## HfZr2N3 in P-3m1, sodium replacing hafnium, 25% Na
PBE results
density of states within about 0.4 eV of the Fermi energy: 0.276 states/eV per atom

## CuInSe2 in P-4m2
LDA results
calculated Eg: 0.0 eV
observed: CuInSe2 (phase not stated): band gap 1.04 eV (bulk)

## Al2NP in P-4m2, (100) surface plane, 5.3 Å film
MACE-MPA-0 (machine-learned potential) results
specific surface energy: 1.2 J/m^2

## Sr3Si6N2O12 in P-3
r2SCAN results
calculated density: 3.669 g/cm^3
nearest-neighbor distance averaged over all atoms: 1.757 Å
lattice parameter a: 7.397 Å
unit-cell edge length c: 6.222 Å
average distance d_avg from Sr to the 6 nearest atoms: 2.724 Å